Computed values

ωB97M-V/SMD//B3LYP-D4 run on SiF3-OSi(OH)3 cluster (model for SiO2) at the second transition state of aqueous Si-O bond cleavage by acid hydrolysis with H3O⁺, 6 further explicit waters, etchant at 1 mol/L, associative path; at this point: H transfer finished: Si-O Wiberg bond order (bond to the leaving group) = 0.41, intrinsic atomic orbital charge on the central Si = 2.02 e, intrinsic atomic orbital charge on the leaving O = -0.91 e
r²SCAN+rVV10 run on Cu cluster with 5 atoms on θ-TaN(0001), the next N sites being fully occupied by NH, most favorable adsorption geometry found, cluster unreacted with the surface (remark: this method missed its lab check; rests on an intact structure that is metastable against reacting with the surface; the program warned about an electronic state; the slab's magnetism may be an artefact; an idealized termination) finished: energy to split into adsorbed clusters of 3 and 2 atoms = 1.07 eV
r²SCAN run on near-interface V_Si at SiO2/4H-SiC(1-100), on the 4H-SiC side, 5.6 Å from interface 2, site with 4 C nearest neighbors (remark: one site in one model; the same calculation in HSE06 missed its lab check) finished: transition level above valence band of 4H-SiC (-1/-2) = 2.08 eV, transition level above valence band of 4H-SiC (-2/-3) = 2.48 eV
RPBE run on In ad-cluster of 4 atoms on Ag(111), most favorable adsorption geometry found, cluster unreacted with the surface (remark: the same calculation in r2SCAN+rVV10 missed its lab check; a larger cell may hold a lower, longer shape) finished: binding energy per atom against isolated adatoms (positive if bound) = 0.18 eV, energy to detach one atom as an isolated adatom = 0.31 eV, binding energy per atom against free atoms (positive if bound) = 1.89 eV, energy to split into adsorbed clusters of 2 and 2 atoms = 0.47 eV
r²SCAN with HSE06 band edges run on InAlP2 (space group P-4m2, No. 115), point defect S_P, chemical potentials referenced to the elemental phases (remark: not checked against measurements) finished: formation energy with Fermi level in mid gap = -0.48 eV, most stable charge with Fermi level in mid gap = 1 e
rev-vdW-DF2 run on bare α-Al2O3(1-102), ordered monolayer of the thiol C12H26S (R-SH → RS* + H*, R = dodecyl, H* on a surface anion) (remark: not checked against measurements; a small difference, which magnifies errors) finished: reaction energy per added molecule (on going from 2.74 to 4.11 per nm², negative if favourable) = -2.8 eV
r²SCAN on PBEsol geometries run on non-crystalline Ru60W15C25, quenched from the melt (remark: some light atoms bonded to each other; a learned potential made the glass) finished: density of states at the Fermi level = 0.68 states/(eV atom)
LAK on r²SCAN geometries run on non-crystalline In2O3, O atom (bonded to 4 In; to 3 In without the defect; 2.72 Å from the defect) at an O vacancy with one H 3.3 Å away (charge -1; as H on metal; the missing O was bonded to 3 In; the metals nearest to the vacant site are In at 1.4 Å, In at 1.9 Å, In at 2.3 Å, In at 3.1 Å and In at 3.8 Å) (remark: such values missed their lab check; a learned potential made the glass; metals trap two of the electrons, and in HSE06 such forms are almost never as stable as charge +1) finished: quadrupole coupling C_Q of ¹⁷O = 3.49 MHz
optB88-vdW//rev-vdW-DF2 run on adsorbed AlCl on the (100) surface of rhodium, cell cross-section 1.16 nm^2 (remark: not checked against measurements; a forced packing, past saturation) finished: mean adsorption energy per adsorbate (negative if bound) (13.8 per nm²) = -2.51 eV
r²SCAN with HSE06 band edges + a polaron self-interaction correction run on zinc-blende BN, point defect Gd_B, optimal growth conditions for doping, Gd at -2.75 eV and B at -1.6 eV on a chemical-potential scale where the pure elements are 0 (remark: not converged with the cell's size; the guest's 4f shell is frozen; not checked against measurements) finished: formation energy with Fermi level at valence band top (charge +1) = 11.30 eV
HISS run on N vacancy with added F near the interface of Si3N4 on the polar faces of GaN, Ga-face (0001) GaN/a-Si3N4 interface 1, 3.4 Å into the Si3N4 (remark: one site in one model; shallow levels aren't counted) finished: stable charge with the Fermi level at the VBM of GaN = 2 e, stable charge with the Fermi level at the CBM of GaN = 0.00 e
HSE06 run on monoclinic ZrO2 (space group P21/c, No. 14), (C_O + Nb_Zr) complex, charge -2, spin 1/2, on the O site with 4 Zr at a mean 2.21 Å, about C1 symmetry, nucleus: O with 2 Zr at 2.05 to 2.12 Å and 1 Nb at 2.10 Å, 2.1 Å from the atom with the most spin finished: principal ¹⁷O hyperfine value (smallest in size) = -1.25 MHz, principal ¹⁷O hyperfine value (middle in size) = 6.15 MHz, principal ¹⁷O hyperfine value (largest in size) = 6.72 MHz, core-polarization part of the isotropic ¹⁷O hyperfine coupling = 0.69 MHz
HSE06 run on alpha-quartz SiO2 (space group P3221), Sn on Si's site next to interstitial Cu, charge +2, spin 1/2, about C1 symmetry, nucleus: O with 2 Si at 1.65 to 1.67 Å and 1 Cu at 2.22 Å, 2.22 Å from the atom with the most spin finished: principal ¹⁷O hyperfine value (smallest in size) = -14.3 MHz, principal ¹⁷O hyperfine value (middle in size) = -14.3 MHz, principal ¹⁷O hyperfine value (largest in size) = -34.1 MHz, core-polarization part of the isotropic ¹⁷O hyperfine coupling = 4.67 MHz
PBEsol run on hydroxylated monoclinic HfO2(-111), with 2.3 terminal OH and 2.3 bridging OH per nm², band of the antisymmetric Hf-O stretch of O bonded to three Hf and Ru (the higher in wavenumber of 2 such; one mode per cell) at the reacting site after the step O-H* + RuCp2 → O-Ru(C5H5)* + CpH, 1.3 nm² cell (remark: the product may have lower forms) finished: mean length of the stretching bonds = 2.141 Å
r²SCAN + one-dimensional multiphonon theory with HSE06 coupling run on diamond cubic Si (space group Fd-3m, No. 227), (Bi_Si + Bi_Si) complex, net spin moment: 1 μB for charge +1, 0 μB for charge 0 (remark: one charge is never the lowest (negative U); it has rearranged away from the named sites; the pair isn't bound at some charges; one vibration describes it poorly; from an extrapolated curve; near or past the s-wave limit, so it only shows fast capture; such values missed their lab check badly, and real capture can be far faster) finished: direct multiphonon capture cross-section at 300 K (electron capture at charge +1) = 7.5e-12 cm²
r²SCAN run on amorphous Ga-Zn oxide (Ga:Zn = 5:1), Ga atom (bonded to 5 O; to 4 O without the defect; 3.23 Å from the defect) at interstitial H (charge -1; as a hydroxyl; nearest metals Ga at 2.4 Å, Ga at 2.6 Å, Ga at 2.7 Å, Zn at 3.0 Å and Ga at 3.2 Å) (remark: not checked against measurements; a learned potential made the glass; metals trap two of the electrons; without the cell's charged background, about 0.2 eV higher per unit of positive charge; with the core hole its sign may differ) finished: initial-state Ga 1s binding-energy shift (relative to its element's mean in the defect-free film) = -0.37 eV, initial-state Ga 1s binding-energy shift (relative to the same atom without the defect) = -0.23 eV